Computed values

Formula & System & Theory & Lowest Wiberg bond order from Ru to the ligand's phenolic O & Highest Wiberg bond order from Ru to the ligand's phenolic O \\
\hline
[Ru(C6H4O2)3]³⁻(aq) & octahedral, doublet, ligand bound by 6 phenolic O; ligand, in any protonation state: catecholate & ωB97M-V/SMD//B3LYP-D4 with no outer waters & 0.36 & 0.45 \\